| compound | symmetry | case | method | remark | calculated band gap E_g [eV] | measured |
|---|---|---|---|---|---|---|
| monoclinic WKCsO2F4 | #8 | under biaxial strain of -1.5% in the (001) plane | DFT-HSE06 | - | 4.53 | - |
| monoclinic Zr3HfN4Se2 | #8 | - | DFT-HSE06 | - | 1.20 | - |
| cubic gallium phosphide GaP2 | #205 | - | DFT (LDA) | - | 0.00 | - |
| tetragonal ScAuAg intermetallic | #107 | ε_[110] = -1%, uniaxial | WC | - | 0.00 | - |
| rock-salt ZrN | Fm-3m | -2.4% uniaxial strain along [001] | DFT (LDA) | - | 0.00 | unstrained ZrN (NaCl type, Fm-3m): band gap 0 eV (a metal, no gap) |
| tetragonal SrBaCl2Br2 | #99 | - | DFT-r2SCAN | - | 4.76 | - |
| rhombohedral zinc aluminum titanium oxide ZnAl2TiO6 | #146 | - | evGW@r2SCAN | - | 6.76 | - |
| HfNb2C | Cmmm | - | DFT-r2SCAN | - | 0.00 | - |
| monoclinic GeBiTe2Se | #5 | - | r2SCAN+D3(BJ) | - | 0.54 | - |
| La2CaTiO6 | R-3 | on the lattice of La2PbTiO6 | PBEsol+U | - | 3.31 | - |
| cubic silver magnesium rhodium hydride AgMgRhH6 | #216 | - | TPSSh | - | 2.89 | - |
| tetragonal Y2AsN | #123 | 5 GPa | HSE12 | - | 0.00 | - |
| Cd2GeSiAs4 | I-4 | - | DFT-r2SCAN | - | 0.59 | - |
| zinc-blende GaSb | F-43m | - | DFT (LDA) | doubtful: so small a gap may close between the k-points | 0.08 | band gap 0.67 eV (zincblende, 300 K) |
| B2 RuV | - | under biaxial strain of +1% in the (110) plane | rev-vdW-DF2 | - | 0.00 | unstrained RuV (CsCl type, Pm-3m): band gap 0 eV (a metal, no gap) |
| rhombohedral Sb6O8S | #148 | - | DD-r2SCANH | - | 3.03 | - |
| B2 RhTi | - | - | DFT (LDA) | - | 0.00 | RhTi (phase not stated): band gap 0 eV (a metal, no gap) |
| monoclinic potassium lithium beryllium phosphide KLiBe2P2 | #12 | - | r2SCAN+rVV10 | - | 1.67 | - |
| hexagonal ZrAgZn intermetallic | #187 | - | HISS | - | 0.00 | - |
| Nb5Pt | Cmmm | - | DFT-HSE06 | - | 0.00 | - |
| trigonal zirconium platinum oxide ZrPt2O6 | #162 | - | DFT-r2SCAN | - | 1.85 | - |
| cubic lanthanum yttrium oxide La3YO | #221 | - | DFT-HSE06 | - | 0.00 | - |
| trigonal Hf3PtZn2 intermetallic | #164 | - | DFT-HSE06 | - | 0.00 | - |
| chalcopyrite BeSiAs2 | - | - | RS-DDH | - | 1.61 | - |